Calculated properties

CsAgSnCl₆ (P312) was studied in GGA-PBEsol, where its heat of formation equals -1.16 eV atom⁻¹.
CaZnOSe (P63mc) was studied in r²SCAN, where its heat of formation equals -2.01 eV atom⁻¹.
Within GGA-PBEsol, SrCd₃Ga (I4mm) is found to have a heat of formation of -0.30 eV atom⁻¹.
Sc₂ZnAl₃ (Pmm2) was studied in optB88-vdW (remark: doubtful: it includes the strain energy of another functional's geometry), where its heat of formation equals -0.51 eV atom⁻¹.